rev-vdW-DF2 predicts that SnF4 in I4/mmm (-1.6% biaxial strain in the (001) plane) has a strain energy per atom of 7.576 meV/atom and an average of the two in-plane principal stresses (tension taken as positive) of -4.959 GPa.
PBE gives GeSi2O6 in C2 (+2.4% biaxial strain in the (001) plane, other dimensions held) a strain energy per atom of 3.192 meV/atom and an average of the two in-plane principal stresses (tension taken as positive) of 1.828 GPa.
MACE-MPA-0 (machine-learned potential) predicts that orthorhombic ZnGeN<sub>2</sub> in #33 (+1% (001) biaxial strain) has a strain energy per atom of 2.830 meV/atom and an average of the two in-plane principal stresses (tension taken as positive) of 3.760 GPa.
PBEsol gives BaCaTi<sub>2</sub>O<sub>6</sub> in #44 (-1% (001) biaxial strain) a strain energy per atom of 2.947 meV/atom and an average of the two in-plane principal stresses (tension taken as positive) of -3.651 GPa.
MACE-MPA-0 (machine-learned potential) predicts that In<sub>4</sub>Ga<sub>2</sub>As<sub>3</sub>Sb<sub>3</sub> in #38 (+2.25% [100]/[010] shear strain) has a strain energy per atom of 0.718 meV/atom and a σ<sub>shear</sub> of 0.400 GPa.
r2SCAN gives a sheet of WSeTe (+1.2% biaxial strain in its plane) a strain energy per atom of 3.819 meV/atom and an avg. in-plane σ<sub>2D</sub> (tension > 0) of 1.505 N/m.
MACE-MPA-0 (machine-learned potential) gives LaNiZn<sub>2</sub> in #65 (under uniaxial strain of +1.2% in the [010] direction) a strain energy per atom of 0.495 meV/atom and a uniaxial stress (tension positive) of 0.642 GPa.
PET-OMAD-S (machine-learned potential) gives Ti3Ta2Nb3C4 in P3m1 (+3.6% biaxial strain in the (0001) plane) a strain energy per atom of 39.53 meV/atom and an average of the two in-plane principal stresses (tension taken as positive) of 12.62 GPa.
PBEsol predicts that Ce2CdHgO6 in R32 (+1.2% biaxial strain in the (11-20) plane) has a strain energy per atom of 1.654 meV/atom and an average of the two in-plane principal stresses (tension taken as positive) of 1.654 GPa.
r2SCAN gives GeS in #160 (-1.5% (0001) biaxial strain) (remark: doubtful: it relaxed to a cell whose proportions differ from the given one's by over 8%) a strain energy per atom of 0.385 meV/atom and an average of the two in-plane principal stresses (tension taken as positive) of 0.076 GPa.
HSE06 gives SiGe<sub>3</sub> in #115 (-1% (001) biaxial strain) (remark: doubtful: it includes the strain energy of another functional's geometry) a strain energy per atom of 4.746 meV/atom.
r2SCAN+SOC gives InAlNSb in #156 (under uniaxial strain of -2% in the [0001] direction) (remark: doubtful) a strain energy per atom of 3.650 meV/atom.
PET-MAD-S 1.6 (machine-learned potential) predicts that Ca4Al6O13 in I-43m (-3% biaxial strain in the (001) plane, other dimensions held) has a strain energy per atom of 19.45 meV/atom and an average of the two in-plane principal stresses (tension taken as positive) of -7.443 GPa.
PBEsol gives α-PbO2-type TiO<sub>2</sub> (-1.5% equibiaxial strain in (001), other strain components zero) a strain energy per atom of 7.788 meV/atom and an average of the two in-plane principal stresses (tension taken as positive) of -7.956 GPa.
r2SCAN gives Sc4InAlN6 in C2/m (+2% uniaxial strain along [001]) a strain energy per atom of 5.087 meV/atom and a uniaxial stress (tension positive) of 7.219 GPa.
SevenNet-l3i5+D3(BJ) (machine-learned potential) predicts that CdZnSeTe in #25 (-0.8% (100) biaxial strain) has a strain energy per atom of 0.900 meV/atom and an average of the two in-plane principal stresses (tension taken as positive) of -0.636 GPa.